Co<sub>2</sub>PtPd<sub>3</sub>Ni<sub>6</sub> (Pmm2, no. 25) by PBE → magnetic moment 0.78 μB per atom
GdCoNi4 (Cmmm, No. 65), +0.5% uniaxial strain along [100] by PBEsol → magnetic moment 1.61 μB per atom